First-principles data

Within DFT (LDA), Zr3TiCo4Ge4 (space group Pm) is found to have a calculated band gap of 0.00 eV.
Hg3SbI3 (space group Pm) was studied in DFT-r2SCAN, where its electron effective mass equals 0.08 m_e.